cluster of 6 Sb atoms on adsorbate-free Si(100) in the p(2×2) buckled-dimer reconstruction, lowest total energy among the structures sampled, no cluster-surface reaction | rev-vdW-DF2 (remark: the same calculation in r2SCAN+rVV10 missed its lab check) | per-atom atomisation energy of the adsorbed cluster into gas-phase atoms, leaving the clean slab 3.59 eV | energy required to break up into separate 4- and 2-atom clusters on the surface -0.17 eV | energy required to break up into separate 3- and 3-atom clusters on the surface 1.44 eV
cluster of 3 platinum atoms on hydroxylated monoclinic HfO2(-111) with 2.3 terminal OH per nm² and 2.3 bridging OH per nm², lowest total energy among the structures sampled, no cluster-surface reaction | rev-vdW-DF2 (remark: the same calculation in r2SCAN+rVV10 missed its lab check; the program warned about an electronic state) | per-atom atomisation energy of the adsorbed cluster into gas-phase atoms, leaving the clean slab 3.96 eV